When an added N atom (bonded to 1 In at 2.07 Å and 3 Hf at 2.12 to 2.23 Å; 1.6 Å into the amorphous HfO2 from the interface) at an O vacancy with 2 N in place of 2 O beside it (charge +6; 1.3 Å into the amorphous In2O3 from the interface) in a stack of HfO2 on In2O3 (both amorphous) is calculated with HSE06 ΔSCF (remark: atoms' shifts narrowly missed their lab check; one small model of the interface; includes a wider rearrangement of the stack; an unsure alignment; atoms move off their sites), the core-level N 1s binding energy (from the valence band maximum of amorphous In2O3, calibrated to one measured line) is 394.01 eV.

We ran r2SCAN+rVV10 on CH4 over a complete fcc-hollow H adlayer on Co(0001) (molecularly adsorbed at 1.19 per nm²) and found that its shortest nonbonded distance from adsorbate H to surface Co is 3.45 Å and its largest change in C-H bond length on adsorption is 0.002 Å.